DFT results

ordered Zn<sub>0.125</sub>Cd<sub>0.875</sub>Se<sub>0.125</sub>Te<sub>0.875</sub> (Pmm2, no. 25) | DFT (LDA) (remark: doubtful: it includes the strain energy of another functional's geometry) | mixing energy relative to Zn<sub>8</sub>SeTe<sub>7</sub> and Cd<sub>8</sub>SeTe<sub>7</sub> in the Pmm2 structure: 7.974 meV per atom
ordered Li<sub>2</sub>Ba<sub>0.5</sub>Sr<sub>0.5</sub>O<sub>2</sub> (C2/m, no. 12) | rigid-ion Morse (force field) | bulk modulus K: 74 GPa
In2SnTe (I-42d), neutral In vacancy, 32-atom cell | DFT (r2SCAN) | average outward movement of the atoms coordinating the defect site: -0.331 angstrom | largest displacement magnitude among host-lattice atoms: 0.826 angstrom
B19 MoRh (Pmma, no. 51), (100) slab, slab thickness = 11.0 Å | hybrid DFT (HSE06) | computed energy band gap: 0.00 eV [experiment: bulk MoRh (phase not stated): band gap = 0 eV (a metal, no gap)]
YScZnIn (F-43m, no. 216) | DFT (r2SCAN) | lattice parameter a: 7.127 angstrom
Hg<sub>4</sub>Mg<sub>8</sub>TeS<sub>7</sub>Se<sub>4</sub> (P3m1, no. 156) | DFT-PBEsol | mean atomic volume: 25.4 Å^3/atom
Ge<sub>7</sub>S<sub>2</sub>Se<sub>2</sub>Te<sub>3</sub> (Cm, no. 8), Se<sub>S</sub> (q = 0) center (site 1 of 2), vs. pure elements, 56 atoms/cell | DFT (r2SCAN) | formation energy: 0.01 eV
Sc<sub>2</sub>Zr<sub>2</sub>N<sub>3</sub> (C2/m, no. 12), (001) slab, slab thickness = 10.9 Å | hybrid DFT (HSE06) | computed energy band gap: 0.00 eV
VTaO<sub>4</sub> (P2<sub>1</sub>/c, no. 14), (010) slab, slab thickness = 9.4 Å | DFT (r2SCAN) | E<sub>vac</sub> − E<sub>CBM</sub>: 5.33 eV
Mn<sub>3</sub>ZnF<sub>8</sub> (C222, no. 21), Va<sub>F</sub> (q = 0) center (site 3 of 3), 36-atom supercell | r2SCAN+rVV10 (remark: not the ground state) | net spin magnetisation per cell: 44 μB | largest atomic spin magnetic moment: 4.437 μB
NbIr (P4/mmm), Be substituting for Ir, 1 in 16 | MACE-MPA-0 (machine-learned potential) | substitutional energy: 1.22 eV
Sb4STe5, As substituting for Te (site 3 of 3) in a sheet, 1 in 10 | HISS | electron work function: 5.05 eV